DFT results

Task: estimate the r2SCANh result for monoclinic Cs7Li4TlTa4O16 (Pm, #6).
Answer: net magnetization 0.00 μB/atom

Q: What does HSE06+D3 give for Ca3CdTe2Br4 (R3m)?
A: The net magnetization is 0.00 μB/atom.

Task: estimate the DFT-r2SCAN result for trigonal CdZn2P2 (P-3m1, #164).
Answer: net magnetization 0.00 μB/atom

Q: What does r2SCANh give for CuCoO2 delafossite?
A: The net magnetization is 0.00 μB/atom.

Task: estimate the DFT-r2SCAN result for cubic MoZn7 (Fm-3m, #225).
Answer: net magnetization 0.00 μB/atom

Task: estimate the DFT-r2SCAN result for hexagonal Cu3Hg (P63/mmc, #194).
Answer: net magnetization 0.00 μB/atom

Q: What does r2SCAN+rVV10 give for monoclinic PbPoO3 (Cc, #9)?
A: The net magnetization is 0.00 μB/atom.

Task: estimate the DFT-PBEsol result for rhombohedral ZrMoC2 (R-3m, #166).
Answer: net magnetization 0.00 μB/atom

Q: What does DFT-r2SCAN give for Hf4Al4C7 (P-3m1)?
A: The net magnetization is 0.00 μB/atom.

Q: What does r2SCAN+rVV10 give for orthorhombic ZnSiAs2 (Pna21, #33)?
A: The net magnetization is 0.00 μB/atom.

Task: estimate the DFT-r2SCAN result for rhombohedral Zr4Mo3Re3Tc2 (R-3m, #166).
Answer: net magnetization 0.00 μB/atom

Q: What does DFT-HSE06 give for orthorhombic Ca2Ga2O5 (Pnma, #62)?
A: The net magnetization is 0.00 μB/atom.

Task: estimate the r2SCAN+rVV10 result for monoclinic TiO(SeO3) (P21/c, #14).
Answer: net magnetization 0.00 μB/atom

Task: estimate the DFT (LDA) result for Ta2CS2 (R-3m).
Answer: net magnetization 0.00 μB/atom

Q: What does r2SCAN+rVV10 give for tetragonal SrN2 (I4/mmm, #139)?
A: The net magnetization is 0.00 μB/atom.

Task: estimate the DFT-r2SCAN result for tetragonal Ca6MgZrIr (P4/nmm, #129) (remark: the magnetic order is undecided).
Answer: net magnetization 0.06 μB/atom

Q: What does r2SCAN+rVV10 give for tetragonal Cs2PdI2Cl4 (I4/mmm, #139)?
A: The net magnetization is 0.00 μB/atom.

Task: estimate the DFT-r2SCAN result for Ac3RhO7 (Cmcm) (remark: the magnetic order is undecided).
Answer: net magnetization 0.18 μB/atom

Q: What does r2SCAN+U give for BeVO2 (P3m1)?
A: The net magnetization is 0.00 μB/atom.

Task: estimate the r2SCAN+rVV10 result for rhombohedral YB (R-3m, #166) (remark: the magnetic order is undecided).
Answer: net magnetization 0.06 μB/atom

Q: What does DFT-r2SCAN give for cubic ScGe3 (Pm-3m, #221)?
A: The net magnetization is 0.00 μB/atom.

Q: What does DFT-r2SCAN give for orthorhombic PdGa (Pnma, #62)?
A: The net magnetization is 0.00 μB/atom.

Q: What does DFT-r2SCAN give for tetragonal Sc2ZnGa8 (P4/mmm, #123)?
A: The net magnetization is 0.00 μB/atom.

Q: What does DFT-PBEsol give for tetragonal Ti2Ge (I4/mmm, #139)?
A: The net magnetization is 0.00 μB/atom.

Task: estimate the DFT-r2SCAN result for tetragonal Ta5Pd3Se (P4/nmm, #129).
Answer: net magnetization 0.00 μB/atom

Task: estimate the r2SCAN+rVV10 result for monoclinic CsTl3Sn4S6 (P21, #4).
Answer: net magnetization 0.00 μB/atom

Q: What does r2SCAN+rVV10 give for cubic CuTe3 (Im-3m, #229)?
A: The net magnetization is 0.00 μB/atom.

Q: What does DFT-r2SCAN give for hexagonal Zr5Ga3 (P63/mcm, #193)?
A: The net magnetization is 0.15 μB/atom.

Q: What does DFT-PBEsol give for TaMo3Tc4 (Im-3m)?
A: The net magnetization is 0.00 μB/atom.

Q: What does DFT-r2SCAN give for cubic In2Ge2O7 (Fd-3m, #227)?
A: The net magnetization is 0.00 μB/atom.

Q: What does DFT-r2SCAN give for stillwellite-type BaBAsO5?
A: The net magnetization is 0.00 μB/atom.

Task: estimate the r2SCAN+rVV10 result for tetragonal In4S5 (I4/m, #87).
Answer: net magnetization 0.00 μB/atom